According to TASK on r2SCAN geometries, MgZnO2 (Pmc21) with Mo on 12.5% of the Mg sites (2.6×10²¹ cm⁻³) (ordered alloy, periodic array of neutral dopants, at the undoped r2SCAN lattice, site symmetry 1, no spin-orbit coupling) (remark: not checked against measurements; the host is distorted throughout the cell; another form is close in energy, and other methods may prefer it) has a calculated mean energy of the lowest majority-spin impurity band in the gap above the valence band edge of 2.04 eV, a calculated bottom of the lowest majority-spin impurity band in the gap, above the valence band edge of 1.89 eV, a calculated top of the lowest majority-spin impurity-derived gap band above E_v of 2.22 eV, an electron filling of the lowest-lying majority-spin impurity band within the bandgap of 100 %, a Mo weight of the lowest majority-spin impurity band in the band gap of 60 % and a share on Mo's neighbours of the lowest majority-spin impurity band in the gap of 19 %. According to HSE06 on r2SCAN geometries, rhombohedral InGaZnO₄ (R3m) with Mn substituting for 11.1% of the Zn (1.4×10²¹ dopants per cm³) (crystal with Ga and Zn in separate layers, periodic array of neutral dopants, at the undoped r2SCAN lattice, no spin-orbit coupling) (remark: not checked against measurements; the valence band edge is ill-defined) has a calculated mean energy of the lowest majority-spin impurity band in the gap above the valence band edge of 0.19 eV, a calculated bottom of the lowest majority-spin impurity band in the gap, above the valence band edge of 0.16 eV, a calculated top of the lowest majority-spin impurity-derived gap band above E_v of 0.22 eV, an electron filling of the lowest-lying majority-spin impurity band within the bandgap of 100 %, a Mn weight of the lowest majority-spin impurity band in the band gap of 56 % and a share on Mn's neighbours of the lowest majority-spin impurity band in the gap of 22 %.